DFT results

| Compound | Case | Theory | Remark | E_seg at the most favorable segregation site, relative to a substitutional site in bulk Rh (negative if bound) [eV] |
|---|---|---|---|---|
| F solute at the Σ3 (111)[11̄0] STGB in fcc Rh | solute coverage of one atom per 0.75 nm² | RPBE | the same calculation in r2SCAN missed its lab check | -0.16 |